DFT results

BaThBr₆ (Pmma) / DFT (r2SCAN) / formation energy: -2.15 eV per atom